HfO6RuSn2 (I4/m, tetragonal) was studied in MACE-MPA-0 (machine-learned potential), where its heat of formation equals -1.85 eV/atom. Within PBE, CuSbF4 (R-3m) is found to have a me* of 1.09 mₑ.